Calculations on vacancy-compensated In-doped Pca2₁ ZrO$_{2}$, In on 6.25% of cation sites and vacancies on 1.56% of O sites (stress-free, one quasi-random Zr30In2O63 cell) with HSE06 (remark: not checked against measurements) yield an a-axis lattice constant of 5.268 angstrom, a lattice constant b of 5.066 angstrom and a lattice parameter c of 5.099 angstrom.